Computed values

Ni2CuSn (Amm2), +3.38% shear strain between [010] and [001] by PBE -> avg. NN distance rNN 2.568 Å, shortest bond length from Sn to its first coordination sphere 2.637 Å, distance from Sn to its farthest first-shell neighbor 2.751 Å
Sr2SnZrO6 (I4/m), on the lattice of Sr2SnTiO6 by PBEsol -> avg. NN distance rNN 2.111 Å, mean distance d_avg of the 6 nearest atoms from the Zr site 2.032 Å